ordered Hf0.25Ti0.75Fe (space group P4/mmm) by r2SCAN => average QTAIM atomic volume of Hf 12.8 Å3, average QTAIM atomic volume of Ti 9.6 Å3, average QTAIM atomic volume of Fe 16.3 Å3
ordered Mg0.5Zn0.5Po (space group I-42d) by r²SCAN+rVV10 => average QTAIM atomic volume of Mg 8.4 Å3, average QTAIM atomic volume of Zn 18.8 Å3, average QTAIM atomic volume of Po 53.8 Å3
Au2 Ba1 Se2 (space group I41/amd) by r²SCAN+rVV10 => average QTAIM atomic volume of Ba 27.1 Å3, average QTAIM atomic volume of Au 29.3 Å3, average QTAIM atomic volume of Se 29.5 Å3
cesium-intercalated graphite (CsC8) (space group P6222) by r2SCAN => average QTAIM atomic volume of Cs 46.8 Å3, average QTAIM atomic volume of C 10.0 Å3
Co8 Ga1 Sc3 (space group R3m) by r2SCAN => average QTAIM atomic volume of Sc 10.5 Å3, average QTAIM atomic volume of Co 14.2 Å3, average QTAIM atomic volume of Ga 15.7 Å3
C8H12N6O3 (space group P-1) by r²SCAN+rVV10 => average QTAIM atomic volume of C 6.8 Å3, average QTAIM atomic volume of H 3.9 Å3, average QTAIM atomic volume of O 17.0 Å3, average QTAIM atomic volume of N 14.8 Å3
P1 S4 Sr6 (space group Cmcm) by r²SCAN+rVV10 => average QTAIM atomic volume of Sr 20.6 Å3, average QTAIM atomic volume of P 46.9 Å3, average QTAIM atomic volume of S 35.6 Å3
Co3 O8 Zn2 (space group P63mc) by r²SCAN+U => average QTAIM atomic volume of Zn 9.4 Å3, average QTAIM atomic volume of Co 6.7 Å3, average QTAIM atomic volume of O 11.0 Å3
C5H4CuN3O (space group Pnma) by r²SCAN+rVV10 => average QTAIM atomic volume of Cu 12.3 Å3, average QTAIM atomic volume of C 9.2 Å3, average QTAIM atomic volume of O 19.8 Å3, average QTAIM atomic volume of N 13.6 Å3, average QTAIM atomic volume of H 5.8 Å3
Cu3 Rh1 Ti2 (space group Fddd) by r2SCAN => average QTAIM atomic volume of Ti 10.0 Å3, average QTAIM atomic volume of Rh 19.6 Å3, average QTAIM atomic volume of Cu 13.7 Å3
Ga3 Zn1 Zr3 (space group C2/m) by r2SCAN => average QTAIM atomic volume of Zr 16.4 Å3, average QTAIM atomic volume of Zn 16.7 Å3, average QTAIM atomic volume of Ga 20.8 Å3
Zr3AuIn2 (space group P4/mmm) by r2SCAN => average QTAIM atomic volume of Zr 17.2 Å3, average QTAIM atomic volume of Au 24.3 Å3, average QTAIM atomic volume of In 25.4 Å3